Calculated properties

Task: estimate the HSE06, on the structure from r2SCAN+U result for BaO8P2V (C2/m).
Answer: optical dielectric constant 3.28

Q: What does r2SCAN give for SrCa2O3 (P-3m1)?
A: The optical dielectric constant is 3.54, the frequency of the lowest-lying optic mode at the zone centre is 120 1/cm and the maximum phonon frequency ω_max at Γ (with NAC) is 536 1/cm.